Zn4S3O (space group P3m1) by DFT-PBEsol (remark: doubtful: the cell and its end members may not have kept one structure) → energy relative to the composition-weighted average of ZnO and ZnS in their P63mc forms 90.56 meV/atom
Zn2SO (space group P3m1) by DFT-r2SCAN (remark: doubtful: it includes the strain energy of another functional's geometry) → energy relative to the composition-weighted average of ZnO and ZnS in their P63mc forms 149.3 meV/atom